DFT results

Task: estimate the r²SCAN result for an O atom (bonded to 1 In, 1 Ga and 1 Zn at 1.85 to 2.09 Å) in a-InGaZnO4 (cooling rate 3 K/ps) (pristine, quenched model 4) (remark: such values missed their lab check; a learned potential made the glass).
Answer: quadrupole coupling C_Q of ¹⁷O 5.45 MHz and field-gradient asymmetry η 0.44